| formula | space group | functional | E_f [eV/atom] |
|---|---|---|---|
| CrIrO4 | #65 | r2SCAN | -1.58 |